Calculated properties

With PBEsol + Kubo-Greenwood, we obtain for random substitution of tungsten by niobium in wolfram (W) (Im-3m) (c = 12.0/100 per lattice site, no phonons, direction-averaged) (remark: the extrapolation to zero broadening is over 20% unsure; spin-orbit coupling, which is left out, would probably raise it) an electrical resistivity in the T → 0 limit of 3.3 micro-ohm cm and a residual resistivity per unit defect concentration of 0.27 μΩ cm per % of sites.

Calculations on random vacancies on the Zr sublattice of Zr4Al3 (P6/mmm) (Mott two-current model, 6.2 in every 100 lattice sites, equivalent to 11% of Zr sites, spins initialized ferromagnetically, lattice vibrations neglected, direction-averaged) with LDA + Kubo-Greenwood on PBEsol geometries (remark: spin mixing could raise it; many defects may have changed form on relaxing; relaxed without spin) yield an electrical resistivity in the T → 0 limit of 120 micro-ohm cm and a residual resistivity per unit defect concentration of 19 μΩ cm per % of sites.

Calculations on randomly placed Cl atoms on Al sites in Al3Sc (Pm-3m) (12.0 per 100 lattice sites, or 16% of the Al sites, atoms at rest, averaged over directions) with PBEsol + Kubo-Greenwood (remark: many defects may have changed form on relaxing) yield an electrical resistivity in the T → 0 limit of 149 micro-ohm cm and a residual resistivity per unit defect concentration of 12 μΩ cm per % of sites.

With r2SCAN + Kubo-Greenwood on PBEsol geometries, we obtain for random substitution of copper by niobium in copper (Cu) (Fm-3m) (c = 2.9/100 per lattice site, no phonons, direction-averaged) an electrical resistivity in the T → 0 limit of 39.7 micro-ohm cm and a residual resistivity per unit defect concentration of 14 μΩ cm per % of sites.

With r2SCAN + Kubo-Greenwood on PBEsol geometries, we obtain for random substitution of ruthenium by bromine in elemental ruthenium (Ru) (P63/mmc) (c = 6.2/100 per lattice site, no phonons, direction-averaged) an electrical resistivity in the T → 0 limit of 53.9 micro-ohm cm and a residual resistivity per unit defect concentration of 8.6 μΩ cm per % of sites.